Within transition-state theory on ωB97M-V//r2SCAN+rVV10, the reaction HfCl4 → HfCl3* + Cl* at a full inhibitor layer of FC6H4NH2 (bound by FC6H4NH2 + OH* → C6H5NF* + H2O; 3.3 per nm²) on amorphous HfO₂ surface with an OH density of 6.7 nm⁻² (1.19 nm² cell, gas at 10 Pa) (remark: not checked against measurements; from a constrained structure, not a true saddle; one patch of a glass that a learned potential made; the top may be a constrained point on the way into the layer; the top of the way in, as none of the reaction's own was located; with estimated vibrations) is found to have a log10 of the net rate per site in s⁻¹, ignoring competing reactions (150 °C) of -1.1, a log10 of the net rate per site in s⁻¹, ignoring competing reactions (250 °C) of -1.0 and a log10 of the net rate per site in s⁻¹, ignoring competing reactions (350 °C) of -1.0.
The reaction O-[C3H9Si]* + LaCp3 → O-La(C5H5)2* + [C3H9Si]C5H5 (LaCp3 = tris(cyclopentadienyl)lanthanum) at a full inhibitor layer of (dimethylamino)trimethylsilane (bound by SiMe3(NMe2) + H* → SiC3H9* + C2H7N; 2.8 per nm²) on amorphous SiO₂ surface with an OH density of 4.1 nm⁻² (1.45 nm² cell, gas at 10 Pa) was studied in transition-state theory on rev-vdW-DF2//r2SCAN+rVV10 (remark: not checked against measurements; a higher saddle may lie on the way; from a constrained structure, not a true saddle; one patch of a glass that a learned potential made; the slab has a lower form; the true top may be higher; with estimated vibrations), where its log10 of the rate constant of the reaction from the adsorbed state in s⁻¹ (250 °C) equals -11.8, its log10 of the reverse rate constant in s⁻¹ (250 °C) equals 4.4 and its log10 of the reaction probability per collision (250 °C) equals -23.2.
The reaction Hf(NMe2)4 → Hf(NMe2)3* + NMe2* (Hf(NMe2)4 = tetrakis(dimethylamido)hafnium) at a full inhibitor layer of butanethiol (bound by BuSH → C4H9S* + ½ H2; 6.1 per nm²) on bare W(110) (1.48 nm² cell) was studied in r2SCAN+rVV10 (remark: not checked against measurements; from a constrained structure, not a true saddle), where its transition-state energy (relative to the separated reactants) equals 8.33 eV, its activation barrier (from the adsorbed state) equals 8.82 eV and its shift of the transition-state energy by the inhibitor (inhibited less uninhibited surface, each at its best site) equals 11.91 eV.
Within transition-state theory on optB88-vdW//r2SCAN+rVV10, bis(ethylcyclopentadienyl)ruthenium adsorbed on a full inhibitor layer of FC6H4NH2 (bound by FC6H4NH2 → C6H5NF* + ½ H2; 2.5 per nm²), less one molecule per cell, on clean (0001) surface of ruthenium (1.57 nm² cell) (remark: not checked against measurements; with estimated vibrations) is found to have a Arrhenius activation energy of molecular desorption (250 °C) of 1.06 eV, a log10 of the rate constant of molecular desorption in s⁻¹ (150 °C) of 5.6, a log10 of the rate constant of molecular desorption in s⁻¹ (250 °C) of 8.0 and a log10 of the rate constant of molecular desorption in s⁻¹ (350 °C) of 9.6.
Within transition-state theory on rev-vdW-DF2//r2SCAN+rVV10, the reaction O-H* + Si3H8 → O-SiH(SiH3)2* + H2 on amorphous Al2O3 with 7.2 OH per nm² (1.11 nm² cell, gas at 10 Pa) (remark: this method missed its lab check on sticking probabilities; a higher saddle may lie on the way; an unconfirmed saddle; an upper limit; from a constrained structure, not a true saddle; includes a surface proton's move; one patch of a glass that a learned potential made; other bonds change too; the slab has a lower form) is found to have a log10 of the net rate per site in s⁻¹, ignoring competing reactions (150 °C) of -6.2, a log10 of the net rate per site in s⁻¹, ignoring competing reactions (250 °C) of -5.4, a log10 of the net rate per site in s⁻¹, ignoring competing reactions (350 °C) of -4.8 and a log10 of the net rate per site in s⁻¹, ignoring competing reactions (450 °C) of -4.3.
Within transition-state theory on optB88-vdW//r2SCAN+rVV10, the reaction CCTBA → C12H9Co2O6* + H* (by C-H scission; CCTBA = dicobalt hexacarbonyl tert-butylacetylene) on clean (0001) surface of cobalt (1.47 nm² cell, gas at 10 Pa) (remark: r2SCAN+rVV10 missed its lab check on sticking probabilities; with estimated vibrations) is found to have a Arrhenius activation energy of the reaction from the adsorbed state (250 °C) of 0.17 eV, a log10 of the rate constant of the reaction from the adsorbed state in s⁻¹ (250 °C) of 11.3, a log10 of the reverse rate constant in s⁻¹ (250 °C) of 5.5 and a log10 of the reaction probability per collision (250 °C) of 0.0.
Within optB88-vdW//r2SCAN+rVV10, the reaction NiCp2 → Ni(C5H5)* + C5H5* (NiCp2 = bis(cyclopentadienyl)nickel) at a full inhibitor layer of butanethiol (bound by BuSH → C4H9S* + ½ H2; 5.6 per nm²) on clean TiN(100) surface (1.78 nm² cell) (remark: not checked against measurements; from a constrained structure, not a true saddle; the inhibitors move aside, over an unknown barrier; the reference layer relaxed to a lower form) is found to have a transition-state energy (relative to the separated reactants) of 6.13 eV, an activation barrier (from the adsorbed state) of 6.67 eV and a shift of the transition-state energy by the inhibitor (inhibited less uninhibited surface, each at its best site) of 7.85 eV.
Within optB88-vdW//r2SCAN+rVV10, the reaction Ru(tmm)(CO)3 → Ru(tmm)(CO)2* + CO* (Ru(tmm)(CO)3 = tricarbonyl(trimethylenemethane)ruthenium) at a full inhibitor layer of isopropanol (bound by iPrOH → C3H7O* + ½ H2; 3.4 per nm²) on bare Cu(111) (1.48 nm² cell) (remark: not checked against measurements; the inhibitors move aside, over an unknown barrier) is found to have a reaction energy (from the separated reactants to the adsorbed products) of 0.72 eV.